First-principles data

crystal; symmetry; functional; remark; ΔH_mix relative to Zr2Se3Te (Cc) and Sn2Se3Te (Cc) [meV per atom]
ZrSn3Se6Te2; P1, #1; r2SCAN+D3(BJ); doubtful: it includes the strain energy of another functional's geometry; 43.70
Zr3SnSe6Te2; P1, #1; r2SCAN+D3(BJ); doubtful: it includes the strain energy of another functional's geometry; 35.43